First-principles data

DFT (LDA) predicts that In substituting for Si in LiRh2Si2 [P4/mbm] (1 in 12) has a density of states within about 0.4 eV of the Fermi level of 0.259 states/eV per atom.
DFT-r2SCAN predicts that the (10-10) facet of rhombohedral aluminium sulphide (Al<sub>2</sub>S<sub>3</sub>) [#167] (7.0 Å thick layer) has a calculated band gap of 3.0 eV. As measured, bulk Al2S3 (wurtzite) has a band gap of 4.1 eV (298 K).
HSE06@PBE predicts that rhombohedral PbSSeSn [#160] has a calculated smallest direct gap of 0.152 eV.
DFT-r2SCAN predicts that Au substituting for Cu (site 3 of 3) in Pd3Cu3In2 [Pmm2] (8.33% Au) has a lattice constant a of 3.806 Å, a lattice constant b of 4.020 Å, a lattice constant c of 7.947 Å, a mean distance from the doped site to its 12 nearest neighbours of 2.759 Å and a change in volume per atom of 1.322 %.